The (331) surface of NbCoSn [F-43m] (no spin) was studied in DFT-r2SCAN (remark: may be polar), where its surface energy equals 2.37 J/m2.

Within DFT-r2SCAN, Mn3C2(01-12) surface [R-3c] is found to have a surface energy of 1.75 J/m2.

MnMoAs2(001) surface [Pmn21] was studied in DFT-r2SCAN, where its surface energy equals 1.22 J/m2.

Th3Cr2N6(103) surface [I4/mmm] was studied in DFT-r2SCAN, where its surface energy equals 1.56 J/m2.

Within DFT-r2SCAN, CoTiSi(112) surface [Pnma] is found to have a surface energy of 2.39 J/m2.

δ-yttrium(II) hydride(111) surface was studied in DFT-r2SCAN, where its surface energy equals 0.83 J/m2.

Within r2SCAN+U, the (112) surface plane of Sr2NiMoO6 (strontium nickel molybdate) [I4/m] is found to have a surface energy of 1.19 J/m2.

Within r2SCAN+rVV10, HfSr2S4(001) surface [Pbam] is found to have a surface energy of 0.75 J/m2.